First-principles data

Task: estimate the WC result for Fe3Zn (R-3m) (no spin) (remark: doubtful: it includes the strain energy of another functional's geometry).
Answer: relative energy vs. the run started from ferromagnetic order 43.51 meV per Fe atom

Task: estimate the PBEsol result for KBiHf2O6 (R3).
Answer: c33 184.0 GPa, c44 77.56 GPa, polycrystalline transverse sound velocity 2.981 km/s and Debye temperature derived from elastic moduli 411.2 K

Task: estimate the SCAN result for GaSe2 (P1) (uniaxial [100] strain of +1.6%).
Answer: theoretical E_g (direct) 0.943 eV

Task: estimate the LDA result for CSe2 (P42/mnm) (under an applied pressure of 4.5 GPa).
Answer: conduction-band effective mass 0.48 m_0

Task: estimate the r2SCAN result for SrLaCuS3 (Cmcm) (uniaxial [010] strain of -0.8%).
Answer: E_strained − E_unstrained 0.289 meV per atom and uniaxial stress (+ tensile, − compressive) -0.417 GPa

Task: estimate the r2SCANh result for CdMg7S6Se2 (P3m1).
Answer: theoretical bandgap energy 3.55 eV

Task: estimate the WC result for NaLiCuF6 (P312).
Answer: electronic density of states near the Fermi level (within about 0.4 eV) 0.359 states/eV per atom, spin polarization near the Fermi level 73.74 % and maximum site-projected spin moment 0.466 μB

Task: estimate the optB88-vdW result for TlNO2 (P3121) (+1.2% (0001) biaxial strain).
Answer: theoretical bandgap energy 1.72 eV

Q: What does r2SCAN give for AuInSb (I4mm)?
A: The volume is 23.3 Å³ per atom.

Q: What does r2SCAN give for Mg2B3 (C2/m) (remark: doubtful: the cell's symmetry or starting geometry may have kept it from a lower structure)?
A: The average B-site bond length (first coordination sphere) is 1.556 Å.

Q: What does PBEsol+DMFT give for BaIrRhO6 (P312)?
A: The maximum PM-phase persistent d-shell moment is 0.043 μB, the instantaneous d-shell moment (maximum over sites) is 1.282 μB and the quasiparticle mass enhancement is 1.011.

Q: What does GW (G0W0@HSE06) give for Y2ScInO6 (R-3)?
A: The photon energy at which the absorption coefficient reaches 10 μm⁻¹ is 6.806 eV, the R at 589 nm is 10.03 %, the index of refraction at 589 nm is 1.927, the extinction coefficient κ (λ = 589 nm) is 0.000, the index of refraction at 193 nm is 2.527 and the extinction coefficient κ (λ = 193 nm) is 0.022.